Simulation summary

ZnSiO3 (space group R32) | WC | lowest ω_opt(Γ) (< 0 if imaginary): 62.57 1/cm
AuIn3 (space group Immm) | r²SCAN+rVV10 (remark: doubtful: it includes the strain energy of another functional's geometry) | E_f: -0.08 eV atom⁻¹
Sr2PdCdO4 (space group P4/mmm, no. 123) | DFT (LDA) (remark: doubtful) | density of states N(E) averaged over approximately EF ± 0.2 eV: 0.238 states/eV per atom
Mn2Ni2N (space group Cmmm) | DFT-PBE | V/N: 10.7 Å³/atom
TlSe-type In0.5Ga0.5Se, -4.5% biaxial strain in the (100) plane | DFT (r2SCAN) | strain-induced change in total energy: 25.96 meV per atom | direction-averaged in-plane stress σip (positive for tension): -3.670 GPa
MoGeSi (space group I4mm), -1% biaxial strain in the (001) plane | DFT-PBE | density of states N(E) averaged over approximately EF ± 0.2 eV: 0.149 states/eV per atom | strain-induced change in total energy: 3.887 meV per atom | direction-averaged in-plane stress σip (positive for tension): -4.311 GPa
Sn2GeSi7 (space group Cm) | DFT-PBEsol (remark: doubtful: the gap is so narrow that the bands may be inverted) | electron band mass: 0.27 mₑ
Co2PdNi (space group P21/m) | WC | net magnetization: 1.10 μB per atom